Computed values

Calculations on TaLaBa2O6 (No. 148) (+1.5% [1-100] uniaxial strain, lateral dimensions fixed) with HSE06 hybrid DFT yield a nearest-neighbor distance averaged over all atoms of 2.189 Å, a shortest O–neighbor distance in the first coordination shell of 2.003 Å and a longest O–neighbour distance in the first coordination sphere of 2.008 Å. With HSE06 hybrid DFT, we obtain for IrCo2NiGa4 (R-3m) a computed VBM–CBM gap of 0.00 eV. With LDA (VWN), we obtain for TmCsS2 (No. 166) (+1% isotropic strain within the (0001) plane) a largest single-site spin moment (m_max) of 1.625 μB. With HSE06 hybrid DFT, we obtain for LuCsS2 (No. 166) an average volume per atom of 28.0 Å³/atom. Calculations on Mg6Te5Se (No. 12) (+3.6% [001]/[010] shear strain) with DFT (PBEsol) yield an average electron effective mass of 0.23 m₀. Calculations on Ru7Rh (No. 225) with HSE06 hybrid DFT yield a density of states within about 0.2 eV of the Fermi energy of 0.663 states/eV per atom. Calculations on Ba2SBr2 (R-3m) with DD-RSH-CAM yield a computed Eg^dir of 5.603 eV. With SevenNet-l3i5 (machine-learned potential), we obtain for Ag3Ir2Sc3 (No. 189) an average volume per atom of 18.9 Å³/atom. Calculations on AlB2-type chromium diboride (uniaxial strain ε = +1% along [0001]) with SevenNet-l3i5 (machine-learned potential) yield a strain energy of 0.748 meV atom⁻¹ and a uniaxial stress σ (positive in tension) of 3.149 GPa. With DFT (PBEsol), we obtain for PbInAlF6 (P312) an orientationally averaged effective hole mass (harmonic average) of 1.566 m₀. With BEEF-vdW, we obtain for Sc2H2IBr3 (No. 156) an average volume per atom of 22.2 Å³/atom. Calculations on SnHfS3Se (No. 6) with rev-vdW-DF2 yield a Hill shear modulus of 18.43 GPa, an E_Hill of 46.53 GPa and a polycrystalline Poisson's ratio ν (Hill average) of 0.262. With PET-OMat-S+D3(BJ) (machine-learned potential), we obtain for Ga4TaNb3O16 (C2) (-2.4% uniaxial strain along [001]) a strain energy of 5.105 meV atom⁻¹ and a uniaxial stress σ (positive in tension) of -6.221 GPa. With r2SCAN+rVV10, we obtain for C8H10Sb2 (No. 14) an average volume per atom of 9.9 Å³/atom. With DFT-LDA, we obtain for Sc6TeS4 (No. 12) (remark: doubtful: it includes the strain energy of another functional's geometry) an E_form of -1.80 eV per atom. With WC, we obtain for K2SeF2Cl4 (No. 139) an orientationally averaged effective hole mass (harmonic average) of 1.860 m₀.